r2SCAN+rVV10 on rescaled r2SCAN geometries gives O trapped at a vacancy of Si in MoSi2 [I4/mmm] (O next to 2 Si and 1 Mo, including the vacancy's formation, O taken from O2 gas, removed Si referred to the pure element) (remark: not checked against measurements; vacancy energies converge slowly with the cell's size in this crystal) a dissolution energy neglecting zero-point vibrations of 1.46 eV and an energy of dissolution (r2SCAN ZPVE included) of 1.48 eV.
r²SCAN predicts that Sc on Hf's site in HfN [Fm-3m] (remark: not checked against measurements) has a Sc impurity formation energy, referenced to bulk Sc and bulk Hf of -1.08 eV.
RPBE on rescaled r2SCAN geometries predicts that He trapped at a vacancy of N in TaN [P-62m] (He next to 3 Ta and 1 N, including the vacancy's formation, He taken from He gas, removed N referred to the pure element) (remark: not checked against measurements) has a dissolution energy neglecting zero-point vibrations of 6.85 eV and an energy of dissolution (r2SCAN ZPVE included) of 6.97 eV.
r2SCAN+rVV10 predicts that one HF molecule in Si44O66 model of amorphous SiOₓ with x = 1.5 (most stable site in a single supercell, center 2.42 Å from the nearest unperturbed host atom, shortest guest–host distance d(H–O) = 1.48 Å) (remark: not checked against measurements; the glass is a bond-switching model) has an E_sol (vs. free gas, < 0 if bound) of -0.63 eV and a zero-point energy (ZPE) contribution to the energy of solution of 0.07 eV.
RPBE on r2SCAN geometries predicts that Mn on Hf's site in HfB2 [P6/mmm] (remark: not checked against measurements; may not be converged with the cell's size) has a Mn impurity formation energy, referenced to bulk Mn and bulk Hf of 2.97 eV.
RPBE on r2SCAN geometries predicts that indium on the aluminum site in AlMo3 [Pm-3n] (remark: not checked against measurements) has an In impurity formation energy, referenced to bulk In and bulk Al of 1.82 eV.
PBEsol on r2SCAN geometries predicts that an extra scandium atom in organosilicate glass (SiCOH) in which every Si bears one methyl group (charge state +2, E_F at midgap, averaged over the lowest-energy site of each cell) (remark: not checked against measurements; the glass is a bond-switching model) has a solution energy referenced to bulk Sc of 1.35 eV and an incorporation energy relative to an isolated Sc atom of -3.18 eV.
optB86b-vdW on r2SCAN geometries predicts that an interstitial palladium atom in W [Pm-3n] (remark: not checked against measurements) has a solution energy of Pd relative to bulk Pd of 7.14 eV.
PBEsol on r2SCAN geometries predicts that bismuth on the tantalum site in TaB2 [P6/mmm] (remark: not checked against measurements) has a Bi impurity formation energy, referenced to bulk Bi and bulk Ta of 8.43 eV.
PBEsol on r2SCAN geometries predicts that tungsten on the aluminum site in Al3Ru2 [I4/mmm] (most stable of the symmetry-inequivalent sites) (remark: not checked against measurements) has a W impurity formation energy, referenced to bulk W and bulk Al of 0.90 eV.
r²SCAN predicts that rhenium on the nickel site in NiSi2 [Fm-3m] (Δμ_i ≤ 0 and vacancy E_f ≥ 0 as the only bounds on the rich limits, no limits from other compounds) (remark: not checked against measurements) has a Re impurity formation energy in the Ni-rich limit, referenced to bulk Re of -0.26 eV and a Re impurity formation energy in the Si-rich limit, referenced to bulk Re of -0.59 eV.
r2SCAN+rVV10 on r2SCAN geometries gives an extra Sb atom in amorphous SiBCN with 8% H (charge +4, Fermi level at mid-gap, mean over cells' lowest sites) (remark: not checked against measurements; the glass is a bond-switching model; the guest binds to a flaw of the glass in some cells; the glass settled further in some cells) a solution energy referenced to bulk Sb of 5.81 eV and an incorporation energy relative to an isolated Sb atom of 3.02 eV.